First-principles data

* Ta<sub>4</sub>VMo, (110) film, slab thickness of about 9 Å: DFT (PBEsol) a 4.515 angstrom, unit-cell edge length b 9.683 angstrom, mean nearest-neighbor separation 2.636 angstrom, height difference Δz between the highest and lowest atoms 6.678 angstrom
* tetragonal Mg<sub>4</sub>MnSTe<sub>4</sub> (I-4, No. 82): DFT (PBEsol) a 9.829 angstrom, c lattice constant 6.249 angstrom, D<sub>calc</sub> 3.822 g/cm^3, mean nearest-neighbor separation 2.573 angstrom, shortest interatomic distance 2.469 angstrom
* NbW2Mo4 (I4mm): DFT (r2SCAN) a 3.172 angstrom, c lattice constant 22.29 angstrom, D<sub>calc</sub> 12.50 g/cm^3, mean nearest-neighbor separation 2.731 angstrom, shortest interatomic distance 2.721 angstrom
* tetragonal LaRhCoAs<sub>2</sub> (P4/nmm, No. 129), Ga replacing As (Ga<sub>As</sub>) (5-fold site), 25% Ga-doped: DFT (r2SCAN) a 4.282 angstrom, c lattice constant 9.564 angstrom, average distance from the impurity site to the 5 nearest atoms 2.530 angstrom, change in average atomic volume 1.218 %